Simulation summary

With ωB97M-V/SMD//B3LYP-D4, we obtain for the second transition state in the aqueous cleavage of the Ge-Ge bond of Ge(GeH3)2(OH)-GeH3 (a cluster model of germanium) by OH⁻ (3 further explicit waters, etchant at 1 mol/L, associative path; at this point: Ge-Ge breaks) a Ge-Ge WBO (bond to leaving group) of 0.10, an IAO charge on the central Ge atom of 0.88 e and a q_IAO(leaving Ge) of -0.39 e.
With ωB97M-V/SMD//B3LYP-D4, we obtain for the second transition state in the aqueous cleavage of the Ge-Ge bond of Ge(GeH3)(OH)2-GeH3 (a cluster model of germanium) by NH2O⁻ (3 further explicit waters, etchant at 1 mol/L, associative path; at this point: Ge-Ge breaks) a Ge-Ge WBO (bond to leaving group) of 0.17, an IAO charge on the central Ge atom of 1.28 e and a q_IAO(leaving Ge) of -0.38 e.
With ωB97M-V/SMD//B3LYP-D4, we obtain for the second transition state in the aqueous oxidation of the Ge-Ge bond of GeHF2-GeH3 (a cluster model of germanium) by H2O2 (3 further explicit waters, etchant at 1 mol/L, multistep oxidation; at this point: Ge-O forms, Ge-Ge breaks, O-O breaks and H transfer) a Ge-Ge WBO (bond to leaving group) of 0.71, an IAO charge on the central Ge atom of 1.21 e and a q_IAO(leaving Ge) of 0.32 e.
With ωB97M-V/SMD//B3LYP-D4, we obtain for the intermediate in the aqueous cleavage of the Ge-Ge bond of GeH(GeH3)2-GeH3 (a cluster model of germanium) by F⁻ (3 further explicit waters, etchant at 1 mol/L, direct path with no adduct; at this point: with the bond broken and a new group on the center) a Ge-Ge WBO (bond to leaving group) of 0.07, an IAO charge on the central Ge atom of 0.54 e, a q_IAO(leaving Ge) of -0.33 e and a Ge–F Wiberg index for the newly created bond of 0.48.
With ωB97M-V/SMD//B3LYP-D4, we obtain for the second transition state in the aqueous oxidation of the Ge-Ge bond of GeH(GeH3)F-GeH3 (a cluster model of germanium) by peracetic acid (3 further explicit waters, etchant at 1 mol/L, multistep oxidation; at this point: Ge-O forms, Ge-Ge breaks and O-O breaks) a Ge-Ge WBO (bond to leaving group) of 0.69, an IAO charge on the central Ge atom of 0.75 e and a q_IAO(leaving Ge) of 0.18 e.
With ωB97M-V/SMD//B3LYP-D4, we obtain for the transition state in the aqueous cleavage of the Ge-Ge bond of Ge(SiH3)2(OH)-GeH3 (a cluster model of SiGe) by HF (3 further explicit waters, etchant at 1 mol/L, direct path with no adduct; at this point: Ge-F forms, Ge-Ge breaks and 4 H transfers) a Ge-Ge WBO (bond to leaving group) of 0.13, an IAO charge on the central Ge atom of 0.84 e, a q_IAO(leaving Ge) of -0.36 e and a Wiberg index of the developing Ge···F bond of 0.56.
With ωB97M-V/SMD//B3LYP-D4, we obtain for the intermediate in the aqueous cleavage of the Ge-Ge bond of GeH(GeH3)(SiH3)-GeH3 (a cluster model of SiGe) by F⁻ (3 further explicit waters, etchant at 1 mol/L, direct path with no adduct; at this point: with the bond broken and a new group on the center) a Ge-Ge WBO (bond to leaving group) of 0.07, an IAO charge on the central Ge atom of 0.50 e, a q_IAO(leaving Ge) of -0.32 e and a Ge–F Wiberg index for the newly created bond of 0.47.
Calculations on the second transition state in the aqueous cleavage of the Ge-Ge bond of Ge(GeH3)(OH)2-GeH3 (a cluster model of germanium) by HF (3 further explicit waters, etchant at 1 mol/L, associative path; at this point: Ge-Ge breaks) with ωB97M-V/SMD//B3LYP-D4 yield a Ge-Ge WBO (bond to leaving group) of 0.07, an IAO charge on the central Ge atom of 1.37 e and a q_IAO(leaving Ge) of -0.38 e.
Calculations on the seventh transition state in the aqueous oxidation of the Ge-Ge bond of GeF3-GeH3 (a cluster model of germanium) by HO2⁻ (3 further explicit waters, etchant at 1 mol/L, multistep oxidation; at this point: Ge-O forms, O-O breaks and H transfer) with ωB97M-V/SMD//B3LYP-D4 (remark: probably too high, as this functional overestimates saddles with a long O-O bond) yield a Ge-Ge WBO (bond to leaving group) of 0.06, an IAO charge on the central Ge atom of 1.16 e, a q_IAO(leaving Ge) of 0.80 e and a Wiberg index of the developing Ge···O bond of 0.50.
Calculations on the first intermediate in the aqueous cleavage of the Ge-Ge bond of GeH2(GeH3)-GeH3 (a cluster model of germanium) by F⁻ with NH4⁺ (3 further explicit waters, etchant at 1 mol/L, its parts already together, direct path with no adduct; at this point: with the bond broken and a new group on the center) with ωB97M-V/SMD//B3LYP-D4 yield a Ge-Ge WBO (bond to leaving group) of 0.08, an IAO charge on the central Ge atom of 0.66 e, a q_IAO(leaving Ge) of -0.32 e and a Ge–F Wiberg index for the newly created bond of 0.47.
Calculations on the intermediate in the aqueous oxidation of the Ge-Ge bond of Ge(OH)3-GeH3 (a cluster model of germanium) by HO2⁻ (3 further explicit waters, etchant at 1 mol/L, multistep oxidation; at this point: adduct) with ωB97M-V/SMD//B3LYP-D4 yield a Ge-Ge WBO (bond to leaving group) of 0.88, an IAO charge on the central Ge atom of 1.33 e and a q_IAO(leaving Ge) of 0.22 e.
With ωB97M-V/SMD//B3LYP-D4, we obtain for the first intermediate in the aqueous oxidation of the Ge-Ge bond of GeH(GeH3)(OH)-GeH3 (a cluster model of germanium) by peracetic acid (3 further explicit waters, etchant at 1 mol/L, multistep oxidation; at this point: adduct) a Ge-Ge WBO (bond to leaving group) of 0.96, an IAO charge on the central Ge atom of 0.56 e and a q_IAO(leaving Ge) of 0.26 e.
Calculations on GeH2(GeH3)-GeH3 dissolved in water (before reaction begins at the bond denoted by the dash) with ωB97M-V/SMD//B3LYP-D4 yield a Ge-Ge WBO (bond to leaving group) of 0.99, an IAO charge on the central Ge atom of 0.15 e, a q_IAO(leaving Ge) of 0.28 e, a highest occupied molecular orbital (HOMO) energy of -9.348 eV and an orbital energy of the possibly diffuse LUMO of 1.337 eV.
With ωB97M-V/SMD//B3LYP-D4, we obtain for the transition state in the aqueous oxidation of the Ge-Ge bond of GeH(GeH3)(OH)-GeH3 (a cluster model of germanium) by HO2⁻ (3 further explicit waters, etchant at 1 mol/L, one-step oxidation; at this point: 2 Ge-O bonds form, Ge-Ge breaks, O-O breaks and H transfer) a Ge-Ge WBO (bond to leaving group) of 0.63, an IAO charge on the central Ge atom of 0.77 e, a q_IAO(leaving Ge) of 0.13 e and a Wiberg index of the developing Ge···O bond of 0.57.